First-principles data

compound & case & functional & remark & shift of the onset of the O K-edge absorption (relative to the same atom without the defect) [eV] & shift of the centroid of the O K-edge absorption (relative to the same atom without the defect) [eV] \\
\hline
amorphous In-Zn oxide (In:Zn = 1:3) & O atom (neighbours Zn at 1.85 Å (which has 4 O), Zn at 1.86 Å (4 O), In at 2.02 Å (6 O); 3.45 Å from the defect) at an O vacancy (charge +2; the missing O was bonded to 4 Zn; nearest metals Zn at 2.4 Å, Zn at 2.5 Å, Zn at 2.6 Å, Zn at 2.6 Å and Zn at 3.3 Å) & r2SCAN with half a core hole & such values missed their lab check; a learned potential made the glass; includes a lasting rearrangement of the glass & -0.59 & 0.06 \\
InGaZnO4 in the amorphous state & O atom (of a hydroxyl; neighbours Zn at 1.91 Å (which has 4 O), Ga at 2.13 Å (5 O), In at 2.31 Å (6 O); H at 0.979 Å; 0.98 Å from the defect) at interstitial H (charge +1; as a hydroxyl; nearest metals Zn at 2.2 Å, In at 2.5 Å, In at 2.6 Å, Ga at 2.6 Å and In at 2.7 Å) & r2SCAN with half a core hole & such values missed their lab check; a learned potential made the glass & 2.28 & 1.18 \\
amorphous In-Ga oxide (In:Ga = 1:1) & O atom (of a hydroxyl; neighbours In at 2.17 Å (which has 5 O), In at 2.34 Å (6 O), In at 2.59 Å (7 O); H at 0.980 Å; 0.98 Å from the defect) at interstitial H (charge +1; as a hydroxyl; nearest metals In at 2.7 Å, In at 2.7 Å, In at 2.9 Å, Ga at 2.9 Å and In at 3.0 Å) & r2SCAN with half a core hole & such values missed their lab check; a learned potential made the glass & 2.23 & 1.33 \\